DFT results

| crystal | symmetry | case | theory | result | experiment |
|---|---|---|---|---|---|
| AlB2-type ZrB2 | - | - | DFT-PBEsol | phonon resistivity ρ_ph perpendicular to c at T = 300 K 4.502 uOhm cm; electron-phonon coupling constant λ 0.114; mean free path of electrons at 300 K 50.39 nm | resistivity = 9.2 μΩ cm (hexagonal) |
| SrPdGa3 | I4mm | in the unit cell of SrPdAl3 | DFT-r2SCAN | phonon resistivity ρ_ph perpendicular to c at T = 300 K 16.38 uOhm cm; e-ph resistivity at 300 K (I ∥ c) 20.50 uOhm cm; electron-phonon coupling constant λ 0.509; mean free path of electrons at 300 K 7.568 nm | - |
| Y3NiAl3Ge2 | P-62m | - | DFT-PBEsol | phonon resistivity ρ_ph perpendicular to c at T = 300 K 36.82 uOhm cm; e-ph resistivity at 300 K (I ∥ c) 53.51 uOhm cm; electron-phonon coupling constant λ 0.335; mean free path of electrons at 300 K 6.167 nm | - |
| Y2ScZn3 | P4/mmm | - | DFT-r2SCAN | phonon resistivity ρ_ph perpendicular to c at T = 300 K 39.23 uOhm cm; e-ph resistivity at 300 K (I ∥ c) 52.52 uOhm cm; electron-phonon coupling constant λ 0.477; mean free path of electrons at 300 K 3.099 nm | - |